DFT results

Compound; System; Functional; d(Sc–C) for the bond broken by the reaction [Å]; Sc-C MBO (bond broken on reaction); d(H–Si) for the bond broken by the reaction [Å]; H-Si MBO (bond broken on reaction); Sc-Si bond distance (bond that forms during the reaction) [Å]; Bond order (Mayer) of the Sc–Si bond formed on going from reactants to products
product complex of the gas-phase silylation Sc(MeCp)3 + SiH4 → Sc(MeCp)2(SiH3) + MeCpH; "singlet; MeCpH: 1-methylcyclopentadiene"; ωB97X-D3(BJ); 2.91; 0.31; 2.84; 0.00; 2.71; 0.81